compound; symmetry; system; functional; remark; result
MoNi2Si3; R3m; (11-20) surface, 7.5 Å film; mTASK; -; work function 4.30 eV
monoclinic Ag₃P₁₁; Cm; Pb_P (site 5 of 7), substitution level 1/22; PBEsol; -; substitutional energy 1.10 eV
IrNi2Ge2Si; P4mm; -; MACE-MPA-0 (machine-learned potential); -; compression modulus 134 GPa
trigonal Li₆Sn₂SiF₁₈; P3; -; r2SCAN+D3(BJ); -; mean atomic volume 10.6 Å^3/atom
tetragonal MgC₂; P4₂/mnm; Fe_Mg, substitution level 1/16; HSE06; doubtful: it includes the strain energy of another functional's geometry; substitutional energy 2.27 eV
orthorhombic Ca₂CoNiN₂; Pmmm; Ir_Co, substitution level 1/4; LDA; -; "D(E) averaged from about 0.4 eV below to about 0.4 eV above E_F 0.616 states/eV per atom; spin polarization P close to the Fermi level -7.35 %; largest atomic spin magnetic moment 0.197 μ_B"
hexagonal Mn₃N; P-6m2; -; r2SCAN; -; "D(E) averaged from about 0.2 eV below to about 0.2 eV above E_F 0.658 states/eV per atom; avg. Fermi velocity v_F 3.415 10⁵ m/s"
rhombohedral Sc₂GeSe₄; R3m; neutral Va_Sc (site 1 of 2), 28-atom cell, μ_i = μ_i(pure element); SevenNet-l3i5 (machine-learned potential); doubtful: it includes the strain energy of another functional's geometry; defect formation enthalpy ΔH_f 5.41 eV
Y3InN2; P63/mmc; neutral Y-on-In antisite, 36-atom cell, from the pure elements; HSE06; doubtful: it includes the strain energy of another functional's geometry; defect formation enthalpy ΔH_f 2.06 eV
hexagonal Ti₂Sn; P6₃/mmc; Ta_Ti (11-fold site), substitution level 1/24; PBEsol; -; D(E) averaged from about 0.4 eV below to about 0.4 eV above E_F 0.929 states/eV per atom
CaSc4Zn5; P4/mmm; -; r2SCAN; -; D(E) averaged from about 0.2 eV below to about 0.2 eV above E_F 0.697 states/eV per atom
orthorhombic Mg₄La₂NiAu; Amm2; neutral Laᵢ, 32-atom cell, μ_i = μ_i(pure element); PET-OMAD-S (machine-learned potential); -; defect formation enthalpy ΔH_f 0.98 eV
Pd5CdP; P4/mmm; -; LAK; -; D(E) averaged from about 0.4 eV below to about 0.4 eV above E_F 0.347 states/eV per atom
tetragonal Hf₂PdH₂; I4/mmm; -; PBEsol; -; D(E) averaged from about 0.2 eV below to about 0.2 eV above E_F 0.632 states/eV per atom
hexagonal SrNi₂Zn₃; P6/mmm; -; PET-OMat-S (machine-learned potential); -; "VRH shear modulus G 36.14 GPa; VRH-averaged elastic modulus E 93.84 GPa; single-crystal elastic constant C11 110.9 GPa; single-crystal elastic constant C12 44.93 GPa; single-crystal elastic constant C13 65.59 GPa; single-crystal elastic constant C33 137.2 GPa"
tetragonal La₂AuGe; P4/mmm; -; r2SCAN; -; mean atomic volume 26.7 Å^3/atom